Simulation summary

interstitial C at the Σ5 (210)[001] symmetric tilt grain boundary in fcc Cu, one C atom per 0.14 nm² of GB area, tension normal to the GB at 0 K, lateral lattice parameters fixed, 30-site bicrystal, minimum width 3.6 Å, GB spacing 12 Å by DFT-r2SCAN => average lateral stress at the peak of the normal stress, tension taken as positive 14.6 GPa, shear stress acting on the interface plane at the normal-stress maximum 0.0 GPa
perfect crystal of hcp Ru, pulled normal to (21-30) at 0 K with the lateral lattice held and no shear, in its smallest cell, which allows no slip by DFT-r2SCAN => average lateral stress at the peak of the normal stress, tension taken as positive 26.0 GPa